First-principles data

Ag4SnSiS6 (space group Cm) was studied in DFT (r2SCAN), where its Ag-site bond length averaged over the 4 nearest neighbours equals 2.554 Å.